Compound; Symmetry; Functional; Average distance from the Pt site to its 11 nearest neighbors [angstrom]
PtCuAl5; No. 8; r2SCAN meta-GGA; 2.689